First-principles data

We ran r²SCAN+SOC on tetragonal CoIrPt8 (P4/m) and found that its magnetic moment is 0.4 μB per atom.

When trigonal LaRuBiO6 (P312) is calculated with PBEsol+U, the magnetic moment is 0.2 μB per atom.